Computed values

## NaTaTe₂ (space group No. 194)
DFT (r2SCAN) results
volume: 25 Å³ per atom

## Fe4SnSb3 (space group Amm2)
DFT (r2SCAN) results
crystal density: 6.88 g/cc
decomposition energy (negative if stable): 97 meV atom⁻¹
cohesive energy (E_coh): 3.60 eV per atom
DOS at the Fermi level: 0.45 per eV per atom